Computed values

monoclinic CdSbO₂F (P2₁/m), +2% [010] uniaxial strain, lateral dimensions fixed / HSE06+D3 / calculated minimum vertical band gap: 3.176 eV / hole conductivity effective mass (directional harmonic mean): 0.859 m_0 / strain energy: 2.639 meV/atom / σ (uniaxial, tension positive): 2.986 GPa
rhombohedral Ti₂NbCo₆Ni₃ intermetallic (R3m) / DFT (PBEsol) / mean atomic volume: 11 Å³/atom
orthorhombic calcium hydride fluoride (Pmmn) / B1WC / optical absorption threshold at 10 per micron: 5.254 eV / reflectance (589 nm): 6.355 % / refractive index at a wavelength of 589 nm: 1.674 / absorption index k at 589 nm: 0.000 / refractive index at a wavelength of 193 nm: 1.931 / absorption index k at 193 nm: 0.562
rhombohedral Ga₂AlB₂P₅ (R3m), uniaxial [0001] strain of +1% / DFT (r2SCAN) / calculated bandgap: 0.9 eV